SevenNet-l3i5 (machine-learned potential) run on Zn6SnO8 in Fm-3m finished: bulk modulus = 139 GPa
PET-MAD-S 1.6 (machine-learned potential) run on Y3Cu2AgAl3 in #174 finished: bulk modulus = 78 GPa
DFT-r2SCAN run on Ca3MgS4 in #65 finished: bulk modulus = 65 GPa
PET-MAD-S 1.6 (machine-learned potential) run on MgPb2S3 in #164 finished: bulk modulus = 61 GPa